Computed values

4H-SiC [P63mc, no. 186], pair made of an Al atom occupying a Si lattice site and a Cl atom occupying a C lattice site (AlSi–ClC), 4H polytype, charge -1, spin 1/2, on the hexagonal site of C and the quasi-cubic site of Si, about C1 symmetry, nucleus: Si with 3 C at 1.83 to 1.84 Å, 1 Cl at 2.47 Å and 1 Si at 2.63 Å, with the most spin by PBEsol on HSE06 geometries (remark: the isotropic part lacks core polarization) → ²⁹Si a_iso -111 MHz, anisotropic HF interaction constant b for ²⁹Si (defined by A∥ = a + 2b) -38.3 MHz
SiH2I adsorbed on the mixed cobalt/silicon-terminated (100) face of CoSi already covered with 8.5 chlorine atoms per square nanometer, A = 1.17 nm² by rev-vdW-DF2 (remark: the surface itself rearranges; the layer rearranges into a higher form than its reference, and a lower one may exist) → shortest Si-Co distance (adsorbate Si, surface Co) 2.29 Å, shortest adsorbate-surface Si-Si bond length 2.74 Å, shortest H-Co distance (adsorbate H, surface Co) 1.58 Å, longest Si-H bond length in the adsorbate 1.69 Å, adsorbate Si–I bond length 2.50 Å
θ-Al2O3 [C2/m, no. 12], pair made of a Si atom occupying an Al lattice site and a Si atom occupying an Al lattice site (SiAl–SiAl), charge -1, spin 1/2, on the Al site with 4 O at a mean 1.77 Å and the Al site with 6 O at a mean 1.93 Å, about Cs symmetry, nucleus: Si with 3 O at 1.67 to 1.70 Å and 1 Si at 2.23 Å, part of the defect and with the most spin by PBEsol on HSE06 geometries (remark: this charge is never the stable one; the isotropic part lacks core polarization) → ²⁹Si a_iso -95.7 MHz, anisotropic HF interaction constant b for ²⁹Si (defined by A∥ = a + 2b) -16.5 MHz
NbB2 [P6/mmm, no. 191], interstitial Mo (Mo_i) diffusion by r2SCAN (remark: not checked against measurements; the ideal crystal is unstable in this method) → barrier to migration parallel to the (001) plane 2.26 eV, activation energy for migration in three dimensions 2.45 eV, formation energy of the highest transition state for Mo migration, referenced to bulk Mo 11.91 eV, E_int − E_min, with E_int for the true interstitial and E_min for the lowest-energy form, on a host site 1.72 eV, interstitial migration energy Em along a path that never takes a substitutional site 0.54 eV